Ge4SSeTe2 [Pm, #6] | LDA | mean electron mass 0.16 electron masses
Bi2Ag2RbNa3 [Pm, #6] | HSE06 (remark: without LO-TO splitting) | top optical phonon 171 cm⁻¹
In2Ga2S3Se [R3m] | r²SCAN+D3(BJ) | lowest optical phonon at the zone centre (negative if imaginary) 20.70 cm⁻¹
Ca2ICl3 [Cm, #8] | rVV10 | lowest optical phonon at the zone centre (negative if imaginary) 23.16 cm⁻¹
Cu4PtLa [F-43m, #216] | PBEsol | Drude plasma energy (mean over directions) 4.189 eV | resistivity times mean free path, ρλ (mean over directions) 12.37 10⁻¹⁶ Ω m² | Poisson's ratio (Hill average) 0.346 | longitudinal speed of sound in a polycrystal 4.239 km/s | transverse speed of sound in a polycrystal 2.054 km/s | elastic Debye temperature 279.3 K
Hf2N2S [P-3m1, #164], +1.5% uniaxial strain along [0001] | r2SCAN | mean transverse strain -0.316 %
Zn4HgTe5 [I-4m2, #119] | HSE06 | energy of formation -0.5 eV per atom
Co2PdSn4 [R-3m], +0.75% biaxial strain in the (0001) plane | r2SCAN | volume 19 Å³ per atom
AlZr2SiGe [Imm2, #44] | r2SCAN | density of states within about 0.2 eV of the Fermi level 0.397 states/eV per atom
VCu3S2Te2 [Cmm2, #35] | PBEsol | calculated smallest direct gap 0.971 eV
Nb2Co3O8 [P-1, #2] | PBEsol (remark: doubtful: two programs disagree under PBEsol) | net moment 0.7 μB per atom
AlIn3Sb2As2 [Pmm2, #25] | MACE-MPA-0 (machine-learned potential) | longitudinal speed of sound in a polycrystal 3.799 km/s | transverse speed of sound in a polycrystal 1.973 km/s | elastic Debye temperature 208.9 K
Mg3CdS2Te2 [Pm, #6] | PET-MAD-S 1.6 (machine-learned potential) | lowest optical phonon at the zone centre (negative if imaginary) 45.67 cm⁻¹
Mg2Cd3Se3Te2 [R3m], -1.2% uniaxial strain along [0001] | HSE06 | calculated band gap 1.3 eV
AlZnY4 [P4/mmm, #123] | PET-OMat-S (machine-learned potential) | volume 27 Å³ per atom
AlInCuLiS4 [I-4, #82] | vdW-DF2 | volume 22 Å³ per atom